First-principles data

Q: What does r2SCAN+rVV10 give for a C atom (in C5H13O2Si; bonded to 2 H and 2 C) of the adsorbed product of the step O-H* + Si(nPr)(OMe)3 → O-Si(nPr)(OMe)2* + MeOH on hydroxylated monoclinic HfO2 (-111) facet with 2.3 terminal OH and 2.3 μ-OH groups per nm² (coverage 0.76 per nm²) (remark: the product may have lower forms)?
A: The bond length d(C-H) is 1.09 Å, the min. C-C bond distance is 1.52 Å, the longest C–C bond is 1.53 Å and the Δz above the uppermost heavy atom of the adsorbate-free surface is 2.8 Å.

Task: estimate the r2SCAN+rVV10 result for a C atom (in C5H13OSi; bonded to 3 H and Si; one of 2 alike) of the adsorbed product of the step O-SiMe2(NMe2)* + iPrOH → O-SiMe2(OiPr)* + HNMe2 (earlier: SiMe2(NMe2)2 binds at O-H and loses NMe2 as HNMe2) on α-cristobalite SiO2(101) surface with 4.9 single silanol groups per nm² (coverage 0.61 per nm²) (remark: the product may have lower forms).
Answer: bond length d(C-H) 1.09 Å, bond length d(C-Si) 1.85 Å and Δz above the uppermost heavy atom of the adsorbate-free surface 2.4 Å

Q: What does r2SCAN+rVV10 give for a C atom (in CHOS; bonded to H, O and S) of reacted COS (turned into CHOS (with H from the slab, on Ru)) on Ru(0001), with a full layer of H in fcc hollows (coverage 0.99 per nm²) (remark: other products may be lower)?
A: The bond length d(C-H) is 1.11 Å, the bond length d(C-O) is 1.18 Å, the bond length d(C-S) is 1.88 Å and the Δz above the uppermost heavy atom of the adsorbate-free surface is 3.1 Å.

Q: What does r2SCAN+rVV10 give for a C atom (in a molecule with no bond to the surface; bonded to 3 H and C) of intact adsorbed acetic acid on β-Si3N4(0001) with 6.0 NH2 and 6.0 NH per nm² (coverage 0.67 per nm²)?
A: The bond length d(C-H) is 1.09 Å, the bond length d(C-C) is 1.50 Å and the Δz above the uppermost heavy atom of the adsorbate-free surface is 3.4 Å.

Task: estimate the r2SCAN+rVV10 result for a C atom (bonded to 2 H, C and Al; C-C 1.53 Å, C-Al 1.99 Å; one of 2 alike) of intact adsorbed AlEt3 on bare Si(100), with buckled dimers (p(2×2)) (coverage 0.85 per nm²) (remark: at best metastable, as a reacted form is lower).
Answer: bond length d(C-H) 1.10 Å and Δz above the uppermost heavy atom of the adsorbate-free surface 2.9 Å

Q: What does r2SCAN+rVV10 give for a C atom (in C2H5O; bonded to 2 H, O and C) of reacted Si(OEt)4 (split into C6H15O3Si (on Mo and O) and C2H5O (on Mo)) on Mo(110) surface with a 1/2 ML (2×1) oxygen overlayer in threefold sites (coverage 0.89 per nm²) (remark: other products may be lower)?
A: The bond length d(C-H) is 1.09 Å, the bond length d(C-O) is 1.45 Å, the bond length d(C-C) is 1.51 Å and the Δz above the uppermost heavy atom of the adsorbate-free surface is 1.7 Å.